With DFT-HSE06, we obtain for Sr2(CN2)Cl2 (C2/m) a calculated least direct gap of 5.91 eV.

Calculations on Zr₃SnO₈ (#3) with DFT-PBEsol yield a calculated least direct gap of 3.69 eV and a calculated band gap with spin-orbit coupling of 3.58 eV.

Calculations on Yb₂ZnSe₄ (#227) with DFT-HSE06 yield a calculated least direct gap of 1.21 eV.

With DFT-HSE06, we obtain for Ag₂PbF₈ (#12) a calculated least direct gap of 2.53 eV.

Calculations on ErAgTe2 (P-421m) with DFT-HSE06 (remark: 4f levels left out) yield a calculated least direct gap of 1.45 eV.

With DFT-HSE06, we obtain for Hg₃I₂ (#43) a calculated least direct gap of 2.00 eV.

Calculations on LiLa₃MnO₇ (#11) with DFT-HSE06 yield a calculated least direct gap of 4.33 eV.

Calculations on Sr2CuCoN2 (Pmmm) with DFT-HSE06 yield a calculated least direct gap of 0.88 eV.